DFT results

| Crystal | Symmetry | Theory | CBM effective mass [m_e] |
|---|---|---|---|
| Ag2Mn3Br8 | R-3m | r2SCAN+U+rVV10 | 0.31 |